Simulation summary

* monoclinic Bi3Cu2Ge2P (space group #5), with the lattice vectors of Cu2Sn2PBi3: r2SCAN meta-GGA mean NN distance 2.494 Å, average distance from the Ge site to the atoms in its nearest-neighbour shell 2.401 Å
* tetragonal As6Au8Ba4BiSn (space group #121): PET-OMat-S (machine-learned potential) volume per atom 25 Å³ per atom
* LuScTl2Se4 (space group P2/m): TASK orientationally averaged effective hole mass (harmonic average) 0.290 m0
* rhombohedral GeILaZn (space group #166): rev-vdW-DF2 calculated electronic band gap 0.5 eV